Calculated properties

Al1 In1 N10 Sc8 [P2/m] by LDA => lattice constant a 5.432 angstrom, b-axis lattice constant 3.135 angstrom, length of lattice vector c 12.80 angstrom, density 4.934 g cm⁻³, nearest-neighbor distance averaged over all atoms 2.184 angstrom, conventional-cell β 97.99 °
Co8 In1 O13 [R-3] by PBE+U => lattice constant a 8.038 angstrom, length of lattice vector c 12.98 angstrom
Al1 Ga1 O3 [R3c] by PBEsol => lattice constant a 4.893 angstrom, length of lattice vector c 13.21 angstrom, density 5.264 g cm⁻³, nearest-neighbor distance averaged over all atoms 1.886 angstrom, minimum distance from O to its nearest neighbors 1.878 angstrom, longest O bond length in the first coordination shell 2.093 angstrom
elpasolite CLLC [Fm-3m], at 3 GPa by PBE => lattice constant a 10.42 angstrom, density 3.662 g cm⁻³, nearest-neighbor distance averaged over all atoms 2.748 angstrom, minimum distance from La to its nearest neighbors 2.730 angstrom, longest La bond length in the first coordination shell 2.730 angstrom, dilatation ΔV/V -11.28 % [measured: Cs2LiLaCl6 (elpasolite (cubic K2NaAlF6 type), Fm-3m) at ambient pressure: a = 10.724 Å (powder X-ray diffraction); Cs2LiLaCl6 (elpasolite, Fm-3m): density = 3.3 g/cm³ (single crystal, Ce-doped)]